Simulation summary

PBE0-D3(BJ)//ωB97X-D3(BJ) run on gas-phase ion-pair formation e⁻ + tBuI → tBu⁺ + I⁻ + e⁻, parent molecule: tert-butyl iodide (remark: not checked against measurements) finished: thermochemical threshold energy at 0 K = 5.97 eV
r²SCAN-D4//ωB97X-D3(BJ) run on gas-phase dissociative ionization e⁻ + Y(SMe)3 → Y(SMe)2 + SMe⁺ + 2 e⁻ (remark: not checked against measurements) finished: thermochemical threshold energy at 0 K = 12.87 eV
PBE0-D3(BJ)//ωB97X-D3(BJ) run on gas-phase dissociative ionization e⁻ + AlH2(NHtBu) → AlH(NHtBu) + H⁺ + 2 e⁻ (remark: not checked against measurements) finished: thermochemical threshold energy at 0 K = 17.04 eV
ωB97M-V//ωB97X-D3(BJ) run on gas-phase dissociative electron attachment e⁻ + AlMe2(iPr) → AlMe2 + iPr⁻ (remark: not checked against measurements) finished: thermochemical threshold energy at 0 K = 3.44 eV
r²SCAN-D4//ωB97X-D3(BJ) run on gas-phase dissociative ionization e⁻ + nPrSH → CH3CH2CH2S + H⁺ + 2 e⁻, parent molecule: 1-propanethiol (remark: not checked against measurements) finished: thermochemical threshold energy at 0 K = 17.15 eV
B2GP-PLYP-D3(BJ)//ωB97X-D3(BJ) run on the gas-phase ion-pair formation e⁻ + MoCpCl(CO)2 → MoCl(CO)2⁺ + Cp⁻ + e⁻ (remark: not checked against measurements; a ground state's spin is unsure) finished: thermochemical threshold energy at 0 K = 10.48 eV
PBE0-D3(BJ)//ωB97X-D3(BJ) run on gas-phase dissociative ionization e⁻ + SiI(OMe) → Si(OMe)⁺ + I + 2 e⁻ (remark: not checked against measurements) finished: thermochemical threshold energy at 0 K = 9.54 eV
PBE0-D3(BJ)//ωB97X-D3(BJ) run on the gas-phase dissociative electron attachment e⁻ + Me2NNH2 → NMe2 + NH2⁻, parent molecule: 1,1-dimethylhydrazine (remark: not checked against measurements) finished: thermochemical threshold energy at 0 K = 1.94 eV
r²SCAN-D4//ωB97X-D3(BJ) run on electron-induced heterolytic cleavage SiFClI → SiFI⁺ + Cl⁻ in the gas phase (remark: not checked against measurements) finished: thermochemical threshold energy at 0 K = 8.78 eV
ωB97M-V//ωB97X-D3(BJ) run on the gas-phase dissociative electron attachment e⁻ + Mo(EtCp)2H → Mo(EtCp)2⁻ + H (remark: not checked against measurements) finished: thermochemical threshold energy at 0 K = 2.17 eV
CCSD(T)//ωB97X-D3(BJ) run on e + Ru(CO)3(N2) → N2 + Ru(CO)3+ + 2e (dissociative ionization, gas phase) (remark: not checked against measurements; some of this molecule's thresholds have a large triples correction) finished: thermochemical threshold energy at 0 K = 8.41 eV
B2GP-PLYP-D3(BJ)//ωB97X-D3(BJ) run on H⁻ + W channel in DEA to gaseous WH (remark: not checked against measurements; a ground state's spin is unsure) finished: thermochemical threshold energy at 0 K = 2.34 eV
PBE0-D3(BJ)//ωB97X-D3(BJ) run on e + LaO → La+ + O- + e (ion-pair production, gas phase) (remark: not checked against measurements; an atom's spin-orbit lowering may be too small) finished: thermochemical threshold energy at 0 K = 11.80 eV
B2GP-PLYP-D3(BJ)//ωB97X-D3(BJ) run on VO⁻ formation by electron attachment to gas-phase VOCl with loss of a neutral chlorine atom (remark: not checked against measurements; spin-contaminated) finished: thermochemical threshold energy at 0 K = 3.47 eV
r²SCAN-D4//ωB97X-D3(BJ) run on gas-phase dissociative electron attachment e⁻ + WF5(NHMe) → WF5⁻ + NHMe (remark: not checked against measurements) finished: thermochemical threshold energy at 0 K = 1.30 eV
CCSD(T)//ωB97X-D3(BJ) run on gas-phase dissociative electron attachment e⁻ + Si(OH)2(OMe)2 → Si(OH)(OMe)2 + OH⁻ (remark: not checked against measurements) finished: thermochemical threshold energy at 0 K = 4.16 eV